clean Si0.25Ge0.75(001)-2×1, band of the bend of SiH bonded to two Ge and Si (2 modes per cell) at the reacting site after the step SiH4(g) → SiH3* + H* (at the two atoms of one dimer (bare Si and bare Si)), lateral cell size 2.5 nm² by rev-vdW-DF2 (remark: the product may have lower forms) -> intensity-weighted band centre (harmonic) 580 cm⁻¹
gas-phase reaction CH3OH → CH2OH + H by a collision-limit estimate on PBE0-D3(BJ) with Lindemann falloff (remark: not checked against measurements) -> lg(k_upper / s⁻¹) at 300 °C, 100 Pa of N2 -20.3
(41-51) TB in hcp-Ru by DFT-r2SCAN (remark: this method missed its lab check) -> γGB 2.239 J m⁻², V_exc per unit area 0.33 Å
Si0.5Ge0.5(100)-(2×1), with one Cl on each dimer atom, reaction Cl* + SiH2Cl2 → H* + SiHCl3, 1.22 nm² cell by r²SCAN+rVV10 (remark: one random arrangement of the alloy) -> Si–Cl separation at the saddle point for the bond that forms 2.63 Å, H–Ge separation at the saddle point for the bond that forms 1.76 Å, Si–H separation at the saddle point for the bond that breaks 1.60 Å, Cl–Ge separation at the saddle point for the bond that breaks 2.85 Å, lower bound on the saddle-point imaginary frequency 97 cm⁻¹, zero-point vibrational energy (ZPVE) correction to the transition-state energy vs separated reactants -0.01 eV
wurtzite gallium nitride (P63mc, #186), nitrogen-on-gallium antisite (N(Ga)), charge -1, spin 1/2, about Cs symmetry, nucleus: Ga with 4 N at 1.92 to 1.99 Å, 2.75 Å from the atom with the most spin, mean of 2 alike by DFT-HSE06 (remark: the isotropic part lacks core polarization) -> A_iso(⁶⁹Ga) 176 MHz, anisotropic part (A∥ − a_iso)/2 of the ⁶⁹Ga hyperfine interaction 10.1 MHz
clean monoclinic HfO2(-111), ordered monolayer of the thiol C11H25NS (R-SH → RS* + H*, R = 11-aminoundecyl, H* on a surface anion), grafting density 2.29 molecules/nm², 1 per simulation cell by BEEF-vdW on rev-vdW-DF2 geometries (remark: this kind of calculation missed its lab check; such changes were mostly too negative) -> work function change upon coating (vacuum level shift, no band bending) -1.42 eV
amorphous SiO2 after drying, with exposed, strained Si and a free OH coverage of 1.4 per nm², reaction [C6H6N]* + Ru(tmm)(CO)3 → [C6H6N]Ru(tmm)(CO)2* + CO (Ru(tmm)(CO)3 = tricarbonyl(trimethylenemethane)ruthenium) at a full inhibitor layer of aniline (bound by aniline → C6H6N* + H*; 1.4 per nm²), lateral cell area: 1.45 nm² by HSE06-D3(BJ)//r²SCAN+rVV10 (remark: not checked against measurements; an unconfirmed saddle; one patch of a glass that a learned potential made; the slab has a lower form) -> apparent activation energy relative to the separated reactants 1.13 eV, Ea from the adsorbed state 1.87 eV
SiO2-covered Si(110), O atom (bonded to 2 Si at 1.58 to 1.80 Å with an angle of 132°; 0.0 Å from the defect's centre; 5.8 Å into the amorphous SiO2 from the interface) at an O dangling bond (backed by one Si) (charge -1; 5.8 Å into the amorphous SiO2 from the interface) in a stack by DFT-HSE06 (remark: one small model of the interface; atoms move off their sites) -> q_IAO(O) in the ground state -0.94 e
NiAl(110) + 26.0 H/nm² (adsorbed on the bare surface), reaction H(g) → H(surface), lateral cell area of 0.92 nm² by r²SCAN+rVV10 (remark: this method missed its lab check; a rebuilt layer, which a real surface needn't reach) -> average ΔE of reaction over the coverage range from zero to the present coverage -2.38 eV
isolated neutral Br–Os atom pair, lowest of the calculated electronic states by scalar-relativistic r²SCAN -> relative energy E_rel of the second-lowest vs. the lowest electronic configuration found at 1.8 Å 0.63 eV, relative energy E_rel of the second-lowest vs. the lowest electronic configuration found at 2 Å 0.59 eV
single Cu adatom on bare rutile TiO2(110) by transition-state theory on HSE06//r²SCAN+rVV10 with r²SCAN+rVV10's prefactor (remark: the same calculation in r2SCAN+rVV10 missed its lab check on barriers; the program warned about an electronic state; may depend on the cell and k-mesh; depends on the slab's thickness) -> adatom hop rate per path along the second-easiest diffusion direction at 25 °C 3.8e-07 s⁻¹, adatom hop rate per path along the second-easiest diffusion direction at 100 °C 0.0028 s⁻¹, adatom hop rate per path along the second-easiest diffusion direction at 250 °C 71 s⁻¹, adatom hop rate per path along the second-easiest diffusion direction at 400 °C 20000 s⁻¹
amorphous InGaO_x (In/Ga = 3/1), In atom (bonded to 5 O at 2.07 to 2.29 Å) (the higher in coupling of 2 such), pristine, quenched model 2 by HSE06 on r²SCAN geometries (remark: such values missed their lab check, which had only other elements; a learned potential made the glass) -> nuclear quadrupole interaction constant C_Q(¹¹⁵In) 238 MHz
Al3Ti (I4/mmm), (103) surface, outer planes as cut: Al/Ti/Al/Al at depths of 0.0/0.6/1.1/1.7 Å, axes: 3.8 × 3.8 × 8.6 Å by RPBE//rev-vdW-DF2 (remark: not checked against measurements) -> work function 4.0 eV
Al2Ti (Cmmm, #65), interstitial chlorine (Cl(i)), a < b setting by PBEsol + defect scattering theory (remark: not checked against measurements; a host atom left its site as it relaxed) -> Tr(Δρ0)/(3c) (c → 0) 36.5 μΩ cm per at.%
5-atom copper cluster on the (111) surface of silver, no chemical reaction with the support by DFT-PBEsol (remark: the same calculation in r2SCAN+rVV10 missed its lab check) -> energy of the heaped or upright form less the flat-lying form 0.28 eV
amorphous mixed oxide of indium, gallium and zinc in the atomic proportions 2:1:2, O atom (bonded to 3 In and 1 Ga; 2.82 Å from the defect) at interstitial H (charge -1; as H on metal; nearest metals Zn at 1.8 Å, In at 1.8 Å, Zn at 3.0 Å, Ga at 3.0 Å and In at 3.0 Å) by DFT-r2SCAN (remark: such values missed their lab check; a learned potential made the glass; usually not the lowest form at this charge; includes a lasting rearrangement of the glass) -> oxygen-17 quadrupolar coupling C_Q -2.63 MHz, electric field gradient asymmetry parameter 0.61
bare Mo(110), ordered monolayer of the carboxylic acid C13H26O2 (R-COOH → RCOO* + ½ H2, R = dodecyl), 4.09 molecules per nm², 2 per cell by rev-vdW-DF2 (remark: not checked against measurements) -> work function Φ of the uncoated substrate 4.84 eV
gas-phase dissociative electron attachment e⁻ + Et2S2 → CH3CH2SSCH2CH2 + H⁻, parent molecule: diethyl disulfide by CCSD(T)//ωB97X-D3(BJ) (remark: not checked against measurements) -> minimum energy thermochemically required for the reaction at 0 K 3.54 eV
gas-phase reaction ZrF(OMe)3 → Zr(OMe)3 + F by PBE0-D3(BJ) (remark: not checked against measurements) -> bond-breaking enthalpy at 298 K 631.8 kJ/mol, ΔrS(298 K, 1 bar) 151 J/(mol K)
the reaction Ir(C2H4)2(acac)* → Ir(CH3C(O)CC(CH3)O)(C2H4)2* + H* on Ir(211), acac: acetylacetonate by RPBE//rev-vdW-DF2 (remark: this method puts whole depositions too far uphill) -> reaction energy with each species adsorbed separately -1.42 eV
amorphous Al2O3 with 7.2 OH per 100 Å² of surface, reaction triazole* → triazole at a full inhibitor layer of 1,2,4-triazole (bound by triazole + OH* → C2H2N3* + H2O; 2.7 per nm²), lateral cell area: 1.11 nm² by transition-state theory on rev-vdW-DF2//r²SCAN+rVV10 (remark: r2SCAN+rVV10 missed its lab check on layers' densities and losses; one patch of a glass that a learned potential made; the saddle may be that of another motion; the slab has a lower form) -> kB T² d ln k_fwd/dT at 250 °C 0.90 eV, log10(kf/s⁻¹) at 250 °C 5.0, base-10 logarithm of the reverse rate coefficient in s⁻¹ at 250 °C 11.4
titanium (P63/mmc, #194), O(i) diffusion by DFT-r2SCAN (remark: this method missed its lab check on diffusivities) -> migration barrier for 3D diffusion without ZPE correction 2.25 eV, zero-point-corrected energy barrier to three-dimensional migration 2.23 eV
gas-phase dissociation Ga(allyl)Me2 → Ga(allyl)Me + CH3 by B2GP-PLYP-D3(BJ)//ωB97X-D3(BJ) (remark: not checked against measurements) -> bond dissociation energy (BDE) at 0 K 3.13 eV
GaMe3 adsorbed on bare TiN(100), coverage 0.86 per nm², intact by rev-vdW-DF2 (remark: the same calculation in r2SCAN+rVV10 missed its lab check) -> energy of adsorption, negative when adsorption is favorable -1.22 eV
Al2O3/In0.5Ga0.5As(001) stack (cation-terminated substrate), O vacancy (charge +2; 4.5 Å into the amorphous Al2O3 from the interface; nearest its centre are O at 1.6 Å, Al at 2.1 Å and Al at 2.2 Å) in a stack by PBEsol on HSE06 geometries (remark: atoms' shifts narrowly missed their lab check; one small model of the interface; the alloy is an ordered stand-in) -> initial-state contribution to the defect-induced O 1s binding-energy shift of an atom 1.6 Å from the defect's center 0.65 eV, initial-state contribution to the defect-induced Al 2p binding-energy shift of an atom 2.1 Å from the defect's center 0.42 eV, initial-state contribution to the defect-induced Al 2p binding-energy shift of an atom 2.2 Å from the defect's center 1.09 eV, initial-state contribution to the defect-induced O 1s binding-energy shift of an atom 2.5 Å from the defect's center 1.47 eV, defect-induced ΔEB(O 1s) (initial state, one atom 2.6 Å from the defect center, lower of 2 distinct values there) 0.88 eV, defect-induced ΔEB(O 1s) (initial state, one atom 2.6 Å from the defect center, higher of 2 distinct values there) 1.17 eV
Li2AgSn (F-43m, #216) by DFT-PBEsol (remark: not checked against measurements) -> e-ph coupling constant 0.339, transport electron-phonon coupling constant λtr 0.330, ωln (log-averaged phonon frequency) 13.2 meV
pristine Co(0001), reaction Hacac → acac* + H* (by O-H scission; Hacac = acetylacetone (enol)), 0.84 nm² supercell, gas pressure 10 Pa by transition-state theory on r²SCAN+rVV10 (remark: this method missed its lab check on sticking probabilities; assumes that the H is carried off; with estimated vibrations) -> log10 of the site-normalised net rate (s⁻¹) at 150 °C, parallel reactions not considered 4.4, log10 of the site-normalised net rate (s⁻¹) at 250 °C, parallel reactions not considered 4.3, log10 of the site-normalised net rate (s⁻¹) at 350 °C, parallel reactions not considered 4.1, log10 of the site-normalised net rate (s⁻¹) at 450 °C, parallel reactions not considered 3.6
Al2O3 on (0001)-oriented GaN, O atom (bonded to 3 Al at 1.81 to 1.85 Å; 2.6 Å from the defect's centre; 5.0 Å into the amorphous Al2O3 from the interface at the Ga face (0001) of GaN) at an O vacancy (charge +2; 3.6 Å into the amorphous Al2O3 from the interface at the Ga face (0001) of GaN) in a stack by PBEsol ΔSCF on HSE06 geometries (remark: atoms' shifts narrowly missed their lab check; one small model of the interface; the glass has partly ordered; includes a wider rearrangement of the stack) -> EB − ⟨EB⟩ for O 1s (average taken inside the amorphous Al2O3 without the defect) 0.84 eV, ΔE_init(O 1s) relative to the mean binding energy inside defect-free a-Al2O3 1.00 eV, final-state contribution to the O 1s core-level shift relative to the mean line inside defect-free amorphous Al2O3 -0.16 eV
amorphous ZrO2 on amorphous Al2O3, O atom (bonded to 2 Al at 1.75 to 2.05 Å and 1 Zr at 2.00 Å; 2.5 Å from the defect's centre; 0.5 Å into the amorphous Al2O3 from the interface) at an O vacancy (charge 0; 0.6 Å into the amorphous ZrO2 from the interface) in a stack by r²SCAN ΔSCF on HSE06 geometries (remark: atoms' shifts narrowly missed their lab check; one small model of the interface) -> O 1s core-level shift relative to the same atom in the defect-free structure -0.01 eV
breaking of the Si-O bond in a cluster model of SiO2, Si(OSiH3)2(OH)-OH, on reaction with HF in the aqueous phase, with 3 extra explicit water molecules and 1 M etchant, via an associative route by ωB97M-V/C-PCM//B3LYP-D4 (remark: this method missed its lab check) -> Gibbs free energy of the product complex relative to the separated reactants at 25 °C 7.0 kJ/mol
wurtzite aluminum nitride, manganese replacing aluminum (Mn(Al)) by DD-RSH-CAM -> shortest Mn–N bond length, q = +2 1.87 Å, off-centre displacement of the Mn atom at charge +2 0.02 Å, shortest Mn–N bond length, q = +1 1.91 Å, off-centre displacement of the Mn atom at charge +1 0.05 Å, shortest Mn–N bond length, q = 0 1.92 Å, off-centre displacement of the Mn atom at charge 0 0.01 Å
Ni2Si (Pnma), F on Si's site by PBEsol + defect scattering theory (remark: not checked against measurements) -> Tr(Δρ0)/(3c) (c → 0) 28.3 μΩ cm per at.%